Q: What does DFT-r2SCAN give for a Si dangling bond backed by two Si and one O, with the dangling-bond Si swapped for B, near the HfSiO4 interface on Si(001) (0.6 Å into the Si from interface 2, the lower (001) face of Si against HfSiO4) (remark: one site in one model; not checked against measurements)?
A: The passivation reaction energy (negative if exothermic) exchanging atoms with α-rhombohedral B and Si (Fermi level at mid-gap of Si) is -0.37 eV.